1. monoclinic hafnium(IV) oxide [P2₁/c], tungsten dopant on a hafnium site complexed with a calcium dopant on a hafnium site, charge -1, spin 1/2, about C1 symmetry, nucleus: Hf with 7 O at 2.03 to 2.33 Å, 3.4 Å from the atom with the most spin: DD-PBE0 on HSE06 geometries (remark: hardly checked against measurements for such a metal; the isotropic part lacks core polarization) Hf-177 isotropic HFCC 6.61 MHz, ¹⁷⁷Hf anisotropic hyperfine parameter b (A∥ = a + 2b) 0.78 MHz